{"formula": "an O vacancy with added H near the interface of SiO2 on the polar faces of 4H-SiC", "case": "5.0 Å into the amorphous SiO2 from interface 1, the Si face, (0001), of 4H-SiC against SiO2", "xc": "r2SCAN", "remark": "one site in one model; the same calculation in HSE06 missed its lab check", "position of the +1/0 charge transition level relative to the valence-band maximum of 4H-SiC [eV]": 1.28}